When a (011) slab of Mo2NiP [P2_1/m] (without spin polarization) is calculated with r2SCAN, the electron work function is 4.8 eV.
When a (010) slab of La5Bi4Se [Immm] is calculated with r2SCAN, the r2SCAN molecular adsorption energy of NH3 is -0.92 eV.
We ran r2SCAN on sodium in an interstitial position (Na_i) in CuGe12Si16P3 [P1] and found that its volume change on inserting one Na atom is 16.9 Å³.
We ran r²SCAN+rVV10 on La5RuPb2 [Pbam] and found that its incompressibility is 50 GPa.
We ran derived from HSE06, and from the study of doping limits (r²SCAN, against HSE06's band edges) on Sr4PdO6 [R-3c] and found that its energy span from the hole-doping limit to the electron-doping limit is 2.06 eV.
When a (101) slab of SrIrAl4Si2 [P4/mmm] is calculated with r2SCAN, the surface energy per unit area is 1.2 J/m^2.
When PrZnAl [C2/m] is calculated with r2SCAN, the enthalpy of formation is -0.5 eV per atom.
When GdRh3B [Pm-3m] is calculated with r²SCAN+rVV10, the elongation of the equilibrium morphology is 1, the flatness of the equilibrium crystal shape is 1, the surface area fraction of the dominant form on the equilibrium crystal shape is 33 %, the Wulff-averaged surface energy is 2.50 J/m^2, the energy of formation of a 5 nm nanocrystal is -0.507 eV per atom and the sphericity of the equilibrium crystal shape is 0.97.
When Ba3YbTi4(PO4)8 [C2] (without spin polarization) is calculated with r²SCAN+U, the cell volume per atom is 14 Å³/atom.
When V4Pd5 [I4/mmm] is calculated with r2SCAN, the cell volume per atom is 14 Å³/atom.
When CaB2C2 [I4/mcm] is calculated with HSE06 (remark: or more), the smallest HSE06-calculated vertical energy difference between the electron band and the next band near the CB edge is 3 eV.
When Zr4O [R-3] is calculated with r2SCAN, the elongation of the equilibrium morphology is 1.03, the flatness of the equilibrium crystal shape is 1, the surface area fraction of the dominant form on the equilibrium crystal shape is 32 %, the Wulff-averaged surface energy is 1.85 J/m^2, the energy of formation of a 5 nm nanocrystal is -0.941 eV per atom and the sphericity of the equilibrium crystal shape is 0.95.
We ran r2SCAN on Mn2Se3 [R-3] and found that its cell volume per atom is 21 Å³/atom.
We ran r²SCAN+rVV10 on K2TeSe3 [P2_1/c] and found that its net magnetization is 0.0 μ_B/atom.
We ran r2SCAN on a (001) slab of La3Ni [Pnma] and found that its surface energy per unit area is 0.8 J/m^2.
We ran r2SCAN on a (121) slab of Sc6Pt5Ag [Immm] and found that its surface energy per unit area is 1.4 J/m^2.